First-principles data

We ran r2SCAN on F8HgLi2Zn (space group C2/m) and found that its magnetisation is 0.11 T and its spin polarisation at Fermi level is 1 %.